DFT results

cubic AlTe (Fm-3m, cubic)
functional: WC
density of states N(E) averaged over approximately EF ± 0.2 eV: 0.428 states/eV per atom
average band velocity magnitude at EF: 10.22 10⁵ m/s

rhombohedral Cd3Be2Se4Te (R3m, rhombohedral), uniaxial [0001] strain of +3%
functional: DFT-HSE06
computed minimum vertical band gap: 0.568 eV
E_strained − E_unstrained: 6.735 meV/atom
uniaxial stress σ (positive in tension): 2.897 GPa

rhombohedral AlGa4NP4 (R3m, rhombohedral), (0001)-plane biaxial strain: -3%
functional: rMS-RPBEl
average volume per atom: 17.7 Å³/atom

BaSeP2O8 (C2/m)
functional: DFT-r2SCAN
average volume per atom: 13.8 Å³/atom

rhombohedral CuInSi2O6 (R3, rhombohedral), (0001)-plane biaxial strain: -0.5%
functional: DFT-HSE06
electron effective mass m*: 0.37 m₀

tetragonal Mg2ZrNi4Ge (P4/mmm, tetragonal)
functional: DFT-PBEsol
density of states N(E) averaged over approximately EF ± 0.2 eV: 0.607 states/eV per atom
G_VRH: 38.22 GPa
isotropic Young's modulus in the Voigt–Reuss–Hill (VRH) scheme: 104.5 GPa
elastic modulus C11: 213.9 GPa
elastic modulus C12: 61.61 GPa
elastic modulus C13: 121.7 GPa

orthorhombic OsGa2 (Fddd, orthorhombic)
functional: AK13
computed band-gap energy: 0.77 eV

orthorhombic Pd3S (Cmcm, orthorhombic), uniaxial [100] strain of -1.5%
functional: HISS
computed band-gap energy: 0.00 eV